Simulation summary

NiAs-type ScTe, (11$\bar{2}$0)-oriented surface, film 6.1 angstroms in thickness
functional: r2SCAN+SOC
remark: doubtful: it includes the strain energy of another functional's geometry
surface energy: 0.8 J/m²

CoNi$_2$B in Cmcm, (110)-oriented surface, film 10.3 angstroms in thickness
functional: HSE06
remark: doubtful: it includes the strain energy of another functional's geometry
surface energy: 2.4 J/m²

Cu$_2$CdSiS$_4$ in I$\bar{4}$2m, (100)-oriented surface, film 10.8 angstroms in thickness
functional: HISS
remark: doubtful: it includes the strain energy of another functional's geometry
surface energy: 0.9 J/m²

Pt$_2$NiCu$_9$ in P$\bar{3}$m1, (0001)-oriented surface, film 6.3 angstroms in thickness
functional: LDA
remark: doubtful: it includes the strain energy of another functional's geometry
surface energy: 2.1 J/m²

YPtZnAl$_2$ in I4mm, (100)-oriented surface, film 6.1 angstroms in thickness
functional: PET-MAD-S 1.6 (machine-learned potential)
surface energy: 1.5 J/m²

PdIn$_2$ in Fddd, (010)-oriented surface, film 4.9 angstroms in thickness
functional: BEEF-vdW
remark: doubtful: it includes the strain energy of another functional's geometry
surface energy: 0.7 J/m²

Au$_3$Ag$_3$Al$_2$ in P$\bar{6}$2m, (10$\bar{1}$0)-oriented surface, film 12.5 angstroms in thickness
functional: PBEsol
surface energy: 1.2 J/m²

Hf$_2$NbAg in P4/mmm, (110)-oriented surface, film 7.1 angstroms in thickness
functional: SevenNet-l3i5 (machine-learned potential)
surface energy: 1.2 J/m²